Simulation summary

TiCu₃Cl₂F₆ (space group P1̄) by r2SCAN+U => nearest neighbours (Ti–F) 1.82 Å, nearest neighbours (Cu–F) 1.91 Å, nearest neighbours (Cu–Cl) 2.17 Å